| Crystal | Symmetry | System | Functional | γ_surf [J/m^2] |
|---|---|---|---|---|
| SrGeO3 | P21/c | (001) face, SrO termination above O | r2SCAN | 0.6 |
| langasite-type Sr3Al3NbSi2O14 | - | (10-10) face, O termination above Sr | r2SCAN | 1.1 |
| TaNiP | Pnma | (210) face, P termination above Ta | r2SCAN | 1.7 |
| MnSc2S4 | Fd-3m | (111) surface, ending in half a plane of Sc over Mn and 3 S | r2SCAN | 0.9 |
| Fe2MoAl | Fm-3m | (110) surface, ending in Fe2MoAl over Fe2MoAl | r2SCAN | 2.3 |
| cubic antiperovskite Mg3SbN | - | (210) face, a half-occupied layer of MgSb termination above Mg2N | r2SCAN | 1.1 |
| C15 LaMg2 | Fd-3m | (110) face, a half-occupied layer of Mg termination above LaMg | r2SCAN | 0.9 |
| MAB phase Mn2AlB2 | Cmmm | (110) face, a half-occupied layer of Al termination above B | r2SCAN | 2.9 |
| rock-salt ScSb | Fm-3m | (111) face, a half-occupied layer of Sb termination above Sc | r2SCAN+rVV10 | 1.6 |
| Y3Ru | Pnma | (100) face, 2 Y termination above Ru | r2SCAN | 1.2 |
| Hg2ZnS3 | Cmc21 | (010) face, S termination above Hg2ZnS2 | r2SCAN | 0.3 |
| Sr8PtSi2O14 | C2 | (001) face, SrO termination above O | r2SCAN | 1.3 |
| C14H10Li2O6 | P21/c | (10-2) face, H termination above H and 2 C | r2SCAN+rVV10 | 0.2 |
| ZnInGaSe4 | I-4 | (110) surface, ending in half a plane of InSe2 over Se | r2SCAN+rVV10 | 0.8 |
| Sc2Te3 | P21/m | (001) surface, ending in Te over Sc | r2SCAN+rVV10 | 0.7 |
| orthorhombic HoFeO3 | - | (001) face, O termination above 2 O and Ho | r2SCAN+U | 1.6 |